First-principles data

clean Ru(0001), surface Ru atom (bonded to 9 Ru, and to S of the adsorbate; level with the adsorbate-free surface's top heavy atom) beside reacted PhSH (split into C6H5S (on Ru) and H (on Ru)), coverage 0.99 per nm² | r²SCAN on r²SCAN+rVV10 geometries (remark: other products may be lower) | ground-state QTAIM charge of Ru: 0.04 e | Ru Bader charge (core-hole state, incl. hole charge): -0.25 e